[RPBE//r2SCAN+rVV10] hydroxylated rutile SnO2(110), with 4.7 terminal OH and 4.7 bridging OH per nm², after adsorbing 6.2 HCl per nm², removal of one surface atom as H2O(g), cell area 1.29 nm² (remark: not checked against measurements; an upper bound; sensitive to the slab's thickness): removal energy (at the easiest site found, with any ligands taken from the surface) = 0.60 eV
[rev-vdW-DF2//r2SCAN+rVV10] initially clean Al(110) after adsorption of 4.4 Br atoms per nm², removal of one surface atom as AlBr(g), cell area 0.90 nm² (remark: not checked against measurements; an upper bound): removal energy (at the easiest site found, with any ligands taken from the surface) = 2.07 eV
[rev-vdW-DF2//r2SCAN+rVV10] initially bare amorphous InGaZnO4, after replacing 7.7 O per nm² by 2 F each, removal of one surface atom as ZnF2(g), 1.16 nm² cell (remark: not checked against measurements; a rebuilt layer, which a real surface needn't reach; an upper bound; one patch of a glass that a learned potential made): removal energy (at the easiest site found, with any ligands taken from the surface) = 2.92 eV
[r2SCAN+rVV10] reconstructed, initially bare β-Ga2O3(010) surface with 10.2 HBr/nm² adsorbed, removal of one surface atom as GaBr3(g), cell area 1.37 nm² (remark: not checked against measurements; a rebuilt layer, which a real surface needn't reach; an upper bound): removal energy (at the easiest site found, with any ligands taken from the surface) = 1.14 eV
[rev-vdW-DF2//r2SCAN+rVV10] initially unpassivated NiAl(110) with nitrogen adsorbed to an areal density of 17.3 atoms/nm², removal of one surface atom as Ni(g), cell area 0.92 nm² (remark: not checked against measurements; a rebuilt layer, which a real surface needn't reach; an upper bound): removal energy (at the easiest site found, with any ligands taken from the surface) = 4.79 eV
[HSE06//r2SCAN+rVV10] initially bare Ge(100), with buckled dimers (p(2×2)), after adsorbing 6.3 H per nm², removal of one surface atom as GeH(g), 1.28 nm² cell (remark: not checked against measurements; an upper bound): removal energy (at the easiest site found, with any ligands taken from the surface) = 5.61 eV
[rev-vdW-DF2//r2SCAN+rVV10] initially unpassivated TiN(100) with oxygen adsorbed to an areal density of 2.8 atoms/nm², removal of one surface atom as TiO(g), cell area 0.71 nm² (remark: not checked against measurements; a rebuilt layer, which a real surface needn't reach; an upper bound): removal energy (at the easiest site found, with any ligands taken from the surface) = 7.00 eV
[rev-vdW-DF2//r2SCAN+rVV10] initially clean rutile TiO2(110) with 1.7 adsorbed HF molecules per nm², removal of one surface atom as H2O(g), cell area 1.15 nm² (remark: not checked against measurements; a rebuilt layer, which a real surface needn't reach; an upper bound; sensitive to the slab's thickness): removal energy (at the easiest site found, with any ligands taken from the surface) = 1.14 eV